Calculated properties

When the vacancy–yttrium complex (VO–YHf) in ferroelectric orthorhombic hafnia (charge 0, spin 1/2, on the O site with 3 Hf at a mean 2.10 Å, about C1 symmetry, nucleus: O with 4 Hf at 2.09 to 2.33 Å, 2.2 Å from the atom with the most spin) is calculated with PBEsol on HSE06 geometries (remark: the electron may be partly the host's own; the sign means little, as η is near 1), the electric quadrupole interaction constant eQV_zz/h of O-17 is 0.93 MHz.
When iridium replacing aluminum (IrAl) in alpha-aluminum oxide [R-3c, #167] (charge +2, spin 1, about C1 symmetry, nucleus: O with 3 Al at 1.88 to 2.04 Å and 1 Ir at 1.95 Å, 1.95 Å from the atom with the most spin) is calculated with DD-PBE0 on HSE06 geometries (remark: the sign means little, as η is near 1), the electric quadrupole interaction constant eQV_zz/h of O-17 is -5.58 MHz.
When the vacancy–tungsten complex (VZr–WHf) in HZO [Pc, #7] (polar orthorhombic phase, Hf and Zr in alternate (001) planes, charge -3, spin 1/2, about C1 symmetry, nucleus: O with 1 W at 1.94 Å, 1 Zr at 2.21 Å and 1 Hf at 2.24 Å, 1.94 Å from the atom with the most spin) is calculated with r2SCAN on HSE06 geometries, the electric quadrupole interaction constant eQV_zz/h of O-17 is 2.97 MHz and the net spin within the atom's Voronoi cell is 0.065 electrons.